At the LAK on r2SCAN geometries level, an O atom (of a hydroxyl; neighbours In at 2.18 Å (which has 5 O), In at 2.23 Å (6 O), In at 2.52 Å (6 O); H at 0.970 Å; 0.97 Å from the defect) at interstitial H (charge +1; as a hydroxyl; nearest metals In at 2.6 Å, In at 2.6 Å, In at 2.8 Å, Ga at 3.3 Å and In at 3.3 Å) in amorphous-phase InGaZnO4 (remark: such values missed their lab check; a learned potential made the glass) shows a ¹⁷O C_Q of -6.95 MHz and an asymmetry parameter η of the electric field gradient tensor of 0.59. According to LAK on r2SCAN geometries, an O atom (bonded to 3 In and 2 Zn; 3.06 Å from the defect) at interstitial H (charge +1; as a hydroxyl; nearest metals Zn at 2.4 Å, Zn at 2.4 Å, Zn at 2.6 Å, Zn at 2.7 Å and Zn at 2.7 Å) in non-crystalline In-Zn oxide of metal composition In:Zn = 1:5 (remark: such values missed their lab check; a learned potential made the glass) has a ¹⁷O C_Q of 2.82 MHz. According to HSE06 on r2SCAN geometries, an O atom (bonded to 1 In, 1 Ga and 1 Zn; 3.25 Å from the defect) at interstitial H (charge -1; as H on metal; nearest metals Ga at 1.6 Å, Zn at 2.0 Å, Ga at 2.6 Å, Ga at 2.9 Å and Ga at 3.0 Å) in non-crystalline In–Ga–Zn oxide with [In]:[Ga]:[Zn] = 1:3:2 (remark: such values missed their lab check; a learned potential made the glass; usually not the lowest form at this charge) has a ¹⁷O C_Q of 5.49 MHz. At the LAK on r2SCAN geometries level, an O atom (bonded to 2 In and 1 Zn; 3.53 Å from the defect) at an O vacancy (charge +2; the missing O was bonded to 2 In and 1 Zn; nearest metals Zn at 2.0 Å, In at 2.4 Å, In at 2.6 Å, In at 3.1 Å and Zn at 3.1 Å) in amorphous In-Ga-Zn oxide (In:Ga:Zn = 4:2:3) (remark: such values missed their lab check; a learned potential made the glass) shows a ¹⁷O C_Q of 4.11 MHz. According to HSE06 on r2SCAN geometries, an O atom (bonded to 1 In and 2 Ga at 1.81 to 2.20 Å) in non-crystalline In-Ga oxide of metal composition In:Ga = 1:5 (defect-free, quenched sample 1) (remark: such values missed their lab check; a learned potential made the glass) has a ¹⁷O C_Q of -4.60 MHz. At the r²SCAN level, an O atom (bonded to 1 In, 1 Ga and 2 Zn at 1.90 to 2.35 Å) in non-crystalline In–Ga–Zn oxide with [In]:[Ga]:[Zn] = 5:1:3 (defect-free, quenched sample 1) (remark: such values missed their lab check; a learned potential made the glass) shows a ¹⁷O C_Q of -1.98 MHz and an asymmetry parameter η of the electric field gradient tensor of 0.68. At the r²SCAN level, an O atom (bonded to 1 In, 1 Ga and 1 Zn; 3.26 Å from the defect) at an O vacancy (charge 0; the missing O was bonded to 1 In, 1 Ga and 2 Zn; nearest metals Zn at 1.5 Å, Ga at 1.7 Å, In at 1.9 Å, Zn at 2.6 Å and Zn at 3.6 Å) in non-crystalline In–Ga–Zn oxide with [In]:[Ga]:[Zn] = 2:1:2 (remark: such values missed their lab check; a learned potential made the glass) shows a ¹⁷O C_Q of 3.29 MHz and an asymmetry parameter η of the electric field gradient tensor of 0.67. At the r²SCAN level, an O atom (bonded to 2 In and 1 Ga; 3.61 Å from the defect) at interstitial H (charge +1; as a hydroxyl; nearest metals In at 2.6 Å, In at 2.8 Å, Ga at 2.8 Å, In at 2.9 Å and Ga at 3.1 Å) in amorphous In-Ga-Zn oxide (In:Ga:Zn = 2:1:1) (remark: such values missed their lab check; a learned potential made the glass) shows a ¹⁷O C_Q of 4.52 MHz and an asymmetry parameter η of the electric field gradient tensor of 0.37. At the HSE06 on r2SCAN geometries level, an O atom (bonded to 2 In and 1 Ga; 3.03 Å from the defect) at interstitial H (charge -1; as a hydroxyl; nearest metals Ga at 2.3 Å, Ga at 2.8 Å, In at 2.9 Å, Zn at 2.9 Å and In at 3.3 Å) in non-crystalline In–Ga–Zn oxide with [In]:[Ga]:[Zn] = 2:2:1 (remark: such values missed their lab check; a learned potential made the glass; metals trap two of the electrons, and in HSE06 such forms are almost never as stable as charge +1; includes a lasting rearrangement of the glass) shows a ¹⁷O C_Q of 6.12 MHz. At the LAK on r2SCAN geometries level, an O atom (bonded to 4 In; 3.89 Å from the defect) at interstitial H (charge -1; as a hydroxyl; nearest metals In at 2.7 Å, In at 2.8 Å, In at 2.8 Å, In at 2.8 Å and In at 2.9 Å) in non-crystalline In-Zn oxide of metal composition In:Zn = 5:1 (remark: such values missed their lab check; a learned potential made the glass; metals trap two of the electrons, and in HSE06 such forms are almost never as stable as charge +1; includes a lasting rearrangement of the glass; the sign means little, as η is near 1) shows a ¹⁷O C_Q of 1.71 MHz. At the r²SCAN level, an O atom (bonded to 2 Ga and 1 Zn; 3.54 Å from the defect) at interstitial H (charge -1; as a hydroxyl; nearest metals Ga at 2.3 Å, Zn at 2.4 Å, Ga at 2.7 Å, Ga at 2.8 Å and Zn at 2.9 Å) in non-crystalline Ga-Zn oxide of metal composition Ga:Zn = 1:2 (remark: such values missed their lab check; a learned potential made the glass; metals trap two of the electrons, and in HSE06 such forms are almost never as stable as charge +1) shows a ¹⁷O C_Q of 5.46 MHz and an asymmetry parameter η of the electric field gradient tensor of 0.36. According to HSE06 on r2SCAN geometries, an O atom (bonded to 4 Zn; 3.02 Å from the defect) at an O vacancy (charge 0; the missing O was bonded to 1 In, 1 Ga and 2 Zn; nearest metals Ga at 1.7 Å, Zn at 1.7 Å, Zn at 1.9 Å, In at 2.8 Å and Ga at 3.5 Å) in amorphous In-Ga-Zn oxide (In:Ga:Zn = 1:3:6) (remark: such values missed their lab check; a learned potential made the glass; the sign means little, as η is near 1) has a ¹⁷O C_Q of 1.22 MHz. According to LAK on r2SCAN geometries, an O atom (bonded to 2 In and 2 Ga; 3.56 Å from the defect) at an O vacancy holding one H (charge -1; as H on metal; the missing O was bonded to 3 In; nearest metals In at 1.8 Å, In at 1.9 Å, In at 2.1 Å, Ga at 3.5 Å and In at 3.7 Å) in non-crystalline In–Ga–Zn oxide with [In]:[Ga]:[Zn] = 3:1:1 (remark: such values missed their lab check; a learned potential made the glass; it may ionize in a larger cell; metals trap two of the electrons, and in HSE06 such forms are almost never as stable as charge +1) has a ¹⁷O C_Q of 3.65 MHz. At the HSE06 on r2SCAN geometries level, an O atom (bonded to 2 In and 1 Ga; 3.52 Å from the defect) at an O vacancy holding one H (charge -1; as H on metal; the missing O was bonded to 3 In; nearest metals In at 1.7 Å, In at 1.9 Å, In at 2.4 Å, Ga at 3.4 Å and In at 3.4 Å) in non-crystalline In-Ga oxide of metal composition In:Ga = 1:1 (remark: such values missed their lab check; a learned potential made the glass; metals trap two of the electrons, and in HSE06 such forms are almost never as stable as charge +1) shows a ¹⁷O C_Q of 4.71 MHz. At the LAK on r2SCAN geometries level, an O atom (bonded to 1 Ga and 3 Zn at 1.85 to 2.02 Å) in non-crystalline In–Ga–Zn oxide with [In]:[Ga]:[Zn] = 1:1:4 (defect-free, quenched sample 1) (remark: such values missed their lab check; a learned potential made the glass) shows a ¹⁷O C_Q of 2.78 MHz. According to HSE06 on r2SCAN geometries, an O atom (neighbours Ga at 1.90 Å (which has 4 O), In at 2.15 Å (5 O), In at 2.26 Å (5 O), In at 2.30 Å (6 O); 3.95 Å from the defect) at an O vacancy holding one H (charge +1; as H on metal; the missing O was bonded to 2 In, 1 Ga and 1 Zn; nearest metals In at 2.1 Å, Ga at 2.1 Å, In at 2.2 Å, Zn at 2.4 Å and Zn at 3.4 Å) in non-crystalline In–Ga–Zn oxide with [In]:[Ga]:[Zn] = 4:1:1 (remark: such values missed their lab check; a learned potential made the glass) has a ¹⁷O C_Q of -3.03 MHz and an asymmetry parameter η of the electric field gradient tensor of 0.69.